First-principles data

When the bond-breaking step that turns adsorbed C₂H₅ into adsorbed C₂H₄ plus hydrogen adatom on Hf/N-terminated HfN(100) is calculated with rev-vdW-DF2 (remark: this method missed its lab check), the activation energy (E_a) relative to the adsorbed reactant state is 1.11 eV.
When the reaction Si2H6* → 2 SiH3* on Ni/Si-terminated NiSi(111) precovered with 1.3 iPr-amd per nm² (1.54 nm² cell, iPr-amd: N,N'-diisopropylacetamidinate) is calculated with RPBE//rev-vdW-DF2 (remark: an adsorbed state may be short-lived; the reactant is unbound in this method, so this means little), the activation energy (E_a) relative to the adsorbed reactant state is 1.18 eV.
When CH₃CH₂I* → C₂H₅* + I* on Ru(0001) already carrying 5.9 × 10¹⁴ CH₃/cm² (1.02 nm² surface supercell) is calculated with RPBE//rev-vdW-DF2, the activation energy (E_a) relative to the adsorbed reactant state is 0.21 eV, the activation barrier for the back reaction starting from separately adsorbed products is 1.27 eV and the difference in gas-referenced transition-state energy between the covered and clean surfaces (covered − clean) is 0.54 eV.
We ran r2SCAN+rVV10//rev-vdW-DF2 on the reaction AlCpCl2* → AlCl2* + (Cp)* on Al/Cu-terminated η2-CuAl(001) (axes b < c < a) (remark: the same calculation in rev-vdW-DF2 missed its lab check) and found that its activation energy (E_a) relative to the adsorbed reactant state is 0.83 eV and its E_TS − E(gas-phase reactant) is -1.45 eV.
When the reaction PF3* → PF2* + F* on Rh(100) is calculated with optB88-vdW//rev-vdW-DF2 (remark: the same calculation in rev-vdW-DF2 missed its lab check), the activation energy (E_a) relative to the adsorbed reactant state is 0.93 eV and the E_TS − E(gas-phase reactant) is -0.92 eV.
We ran optB88-vdW//rev-vdW-DF2 on the bond-breaking step CH₂OH* → CH₂* + OH* on the Al/Cu-terminated (101) slab of θ-CuAl₂ (remark: the same calculation in rev-vdW-DF2 missed its lab check) and found that its activation energy (E_a) relative to the adsorbed reactant state is 0.65 eV.
When *AlFI → *AlF + *I on NiAl(100) (Al-terminated) is calculated with RPBE//rev-vdW-DF2 (remark: the saddle is mainly another motion than the bond's breaking), the activation energy (E_a) relative to the adsorbed reactant state is 0.03 eV.
When the reaction Sc(Me-amd)Cp2* → Sc(cyclo[CCHCHCHCH])(Me-amd)(Cp)* + H* on Al/Sc-terminated Al3Sc(111) precovered with 2.5 CH3CH(CH2)CH3 per nm² (2.03 nm² cell, Me-amd: N,N'-dimethylacetamidinate) is calculated with RPBE//rev-vdW-DF2 (remark: the reactant is unbound in this method, so this means little), the activation energy (E_a) relative to the adsorbed reactant state is 2.00 eV.
When the formation of Mo(PF₃)₅* and PF₃* from Mo(PF₃)₆* on molybdenum (110) precovered with NH at an areal density of 6.8 × 10¹⁴ cm⁻² (1.75 nm² surface supercell) is calculated with rev-vdW-DF2 (remark: this method missed its lab check on clean surfaces' barriers; only an estimate, as no saddle converged), the activation energy (E_a) relative to the adsorbed reactant state is 1.05 eV and the E_TS − E(gas-phase reactant) is 0.54 eV.
We ran optB88-vdW//rev-vdW-DF2 on the bond-breaking step that turns adsorbed SiFI into adsorbed SiF plus iodine adatom on Co/Si-terminated CoSi₂(110) (remark: the same calculation in rev-vdW-DF2 missed its lab check) and found that its activation energy (E_a) relative to the adsorbed reactant state is 0.29 eV.
When the reaction Ir(CH2CHCHCH2)(Cp)* → Ir(CH2CHCCH2)(Cp)* + H* on Ir(111) precovered with 5.6 NH per nm² (1.61 nm² cell) is calculated with RPBE//rev-vdW-DF2 (remark: the layer rearranges into a lower form than its reference; the layer has a lower arrangement that the search missed; counts from the reactant's rearranged layer; the top may be too high, as its layer is in a higher form than the reactant's; the search may have missed a lower arrangement of the layer; the reactant is unbound in this method, so this means little), the activation energy (E_a) relative to the adsorbed reactant state is 1.65 eV.
When the bond-breaking step that turns adsorbed Al(CH₃)F into adsorbed Al(CH₃) plus fluorine adatom on Al/Ru-terminated RuAl(110) is calculated with optB88-vdW//rev-vdW-DF2 (remark: the same calculation in rev-vdW-DF2 missed its lab check; the top lies below the separated reactants or products), the activation energy (E_a) relative to the adsorbed reactant state is 0.40 eV.